Simulation summary

At the r2SCAN with semicore states level, an In atom (bonded to 5 O at 2.01 to 2.17 Å) in amorphous InGaZnO4 cooled from the melt at 270 K/ps (defect-free, quenched sample 2) (remark: such values missed their lab check, which had only other elements; a learned potential made the glass; the sign means little, as η is near 1) shows a quadrupole coupling C_Q of ¹¹⁵In of -194 MHz.